DFT results

the hexagonal Y3PtIn3Sn2(10-10) surface (P-62m) (thickness t = 13.0 Å) was studied in optPBE-vdW, where its mean density of states in a window of roughly ±0.2 eV centred on E_F equals 0.386 states/eV per atom. Within PET-OMat-S (machine-learned potential), tetragonal LaLuB4C4 (P4/m) is found to have a bulk modulus K of 169 GPa. Within DFT-LDA, a neutral Sn interstitial in monoclinic Ag4GaSn (C2/m) (24 atoms per supercell) is found to have a mean density of states in a window of roughly ±0.4 eV centred on E_F of 0.286 states/eV per atom. Within GGA-PBEsol, the tetragonal Sc5MnCu4(110) surface (P4/mmm) (thickness t = 9.0 Å) is found to have a surface formation energy of 1.37 J/m^2. Within r²SCAN+rVV10, a neutral interstitial H atom in rhombohedral Na2SrPbCl6 (R3) (40 atoms per supercell) is found to have a total magnetic moment per cell of 1 Bohr magnetons and a largest atomic spin magnetic moment of 0.343 Bohr magnetons. Within HSE, tetragonal Ti2Ru3Ga (P4/mmm) is found to have a computed bandgap of 0.00 eV. Within vdW-DF-cx, a neutral W-on-Ta antisite in Ta2W3C5 (P-6m2) (40-atom cell, from the pure elements) (remark: doubtful: it includes the strain energy of another functional's geometry) is found to have a defect formation enthalpy ΔH_f of 0.03 eV. Within r²SCAN-L, Lu substituting for W in 2H-WSe2 (P63/mmc) (1 in 8) (remark: doubtful: it includes the strain energy of another functional's geometry) is found to have an energy of substitution of -0.43 eV. Within PET-MAD-S 1.6 (machine-learned potential), a Ga substitutional on Pb (next to 1 S and 5 Te) in triclinic Pb6STe5 (P-1) (1/12 substitution) is found to have an energy of substitution of 0.67 eV. Within HSE, the orthorhombic MgHg4STe4(010) surface (Imm2) (thickness t = 9.1 Å) is found to have a computed bandgap of 1.49 eV. the tetragonal Rh5AgIn4(101) surface (P4/mmm) (thickness t = 6.2 Å) was studied in HSE, where its computed bandgap equals 0.00 eV. A neutral Ga vacancy (5-fold site) in tetragonal LaRhNiGa2 (P4/nmm) (30 atoms per supercell) was studied in HISS, where its mean density of states in a window of roughly ±0.4 eV centred on E_F equals 0.392 states/eV per atom.